First-principles data

At the r2SCAN+U+rVV10 level, Ni₂W₃Cl₁₄ [P1̄] shows a maximum magnetic moment on an individual atom of 1.82 μB, a Js of 0.05 T and an energy by which FM order is favored over the best competing order of -118.4 meV per magnetic atom. According to r2SCAN, V₂AuGe [I4/mmm] has an atomic volume of 15 Å³ per atom. At the r2SCAN+rVV10 level, the (001) face of AgZnGaSe₃ [Cm] shows an E_surf of 0.6 J m-2. According to r2SCAN, Cu₄O [P6₃/mmc] has a mass density of 8.36 g/cm³, an energy above the convex hull of competing phases of 215 meV atom⁻¹, an energy of cohesion of 3.78 eV atom⁻¹ and a Fermi-level density of states of 0.45 per eV per atom. According to r2SCAN, CuAl2PN4 [Pmn21] has a mass density of 4.23 g/cm³, an energy above the convex hull of competing phases of -43 meV atom⁻¹ and an energy of cohesion of 5.20 eV atom⁻¹. At the r2SCAN level, Ta₂RhZn [P4mm] (non-spin-polarized) shows an atomic volume of 16 Å³ per atom. According to r2SCAN, Ga₄As₃N [P4̄3m] has an atomic volume of 19 Å³ per atom. At the r2SCAN level, Sr₆(O₂)₇ [P2₁/m] shows a formation energy of -1.9 eV atom⁻¹. At the r2SCAN level, LuOsPd [P1] shows a mass density of 14.68 g/cm³, an energy above the convex hull of competing phases of 114 meV atom⁻¹, an energy of cohesion of 6.08 eV atom⁻¹ and a Fermi-level density of states of 0.65 per eV per atom. According to r2SCAN+U+rVV10, Ba4CaScRuMoO12 [Pmmn] has a magnetic moment per atom of 0.0 μB per atom. According to r2SCAN+rVV10, Co₂Au₂Se₅ [C2/m] has an atomic volume of 23 Å³ per atom. At the r2SCAN level, LaYSc₂O₆ [Pmn2₁] shows a mass density of 5.36 g/cm³ and an energy of cohesion of 7.15 eV atom⁻¹. According to r2SCAN, NbMn₃Al₈ [Pmmm] has an atomic volume of 15 Å³ per atom. According to r2SCAN, Y₂Zr₂O₇ (yttrium zirconate) [Cm] has an atomic volume of 13 Å³ per atom. At the a photovoltaic cell's simulation (drift-diffusion from r2SCAN+rVV10 and HSE06, with an input set by hand) level, Zn₃TeSe₂ [I4̄m2] (light: lamp, lifetime: 1, gap: HSE06, bands: semilocal, shift: -0.15) (remark: with an input set by hand) shows a η_cell under lamp irradiation of 30.6 %, a PV cell open circuit voltage under lamp irradiation of 0.89 V, a short-circuit current density Jsc normalized to lamp irradiance of 434 mA/W and a fill factor (FF) under the lamp of 79 %. According to r2SCAN, K₄BN₂Cl [C2/m] has an atomic volume of 24 Å³ per atom. According to r2SCAN, Cr₅B₃ [I4/mcm] has a K0 of 311 GPa. At the r2SCAN+rVV10 level, Mo5NiP2 [P42] shows an atomic volume of 14 Å³ per atom. According to HSE06, BaTeO₃ (barium tellurite) [P2₁/m] has an energy released on CO₂ uptake of 1.54 eV per molecule. At the r2SCAN level, Y₇B₁₀ [Immm] (non-spin-polarized) shows a mass density of 4.74 g/cm³, an energy of cohesion of 5.84 eV atom⁻¹ and a Fermi-level density of states of 0.459 per eV per atom. At the PBEsol+DMFT at 600 K with a fixed double counting level, Co₆NiPt [Fm3̄m] (double counting: fixed, bands: pbesol, kelvin: 600) shows a minimum of the magnetic-ion character at the VBM and at the CBM (DMFT, 0 if gapless or if the gap is set by a wide band) of 0.00 %. At the r2SCAN+U level, TlFeO(CO3) [P21/c] shows a formation energy of -1.5 eV atom⁻¹. According to r2SCAN+rVV10, Rb₂LiSc₃S₆ [R3m] has a theoretical energy gap of 0.6 eV. At the r2SCAN+rVV10 level, VNi₃P₃ [Pbam] shows an atomic volume of 12 Å³ per atom. At the r2SCAN level, Ni₂Pd₄Ag [I4/mmm] (remark: the magnetic order is undecided) shows a maximum magnetic moment on an individual atom of 1.07 μB, a Js of 0.00 T, a magnitude of the spin polarisation P at the Fermi energy of 0.00 % and an energy by which FM order is favored over the best competing order of 0.0 meV per magnetic atom. According to r2SCAN+rVV10, MgCdTeSe [R3m] has a G-modulus of 15 GPa and a Young's modulus E of 40 GPa. According to r2SCAN, LaNbO [P4/nmm] has a formation energy of -2.0 eV atom⁻¹. According to HSE06, GeSiON₂ [Cm] has a theoretical energy gap of 5.3 eV. According to HSEsol, CsRe₂N₅ [P321] has a theoretical direct band gap of 1.59 eV, a mass density of 6.27 g/cm³ and an energy above the convex hull of competing phases of 310 meV atom⁻¹. At the r2SCAN level, Fe3Ga5O12 [P21] shows an atomic volume of 10 Å³ per atom. At the r2SCAN+rVV10 level, V3PdSb3 [P-1] shows a formation energy of -0.3 eV atom⁻¹. At the PBEsol+DMFT at 600 K with a fixed double counting, paramagnetic level, TiMo4Mn3 [R-3m] (double counting: fixed, kelvin: 600) shows a DMFT-calculated electronic gap of the paramagnet of 0.0 eV, a DMFT mass enhancement 1/Z of 1.50, a Sommerfeld coefficient γ per formula unit from DMFT of 23.1 mJ/(mol K²), a largest screened local moment along one axis from paramagnetic DMFT of 0.70 μB and a largest DMFT instantaneous local moment m_inst along the spin quantisation axis of 2.12 μB.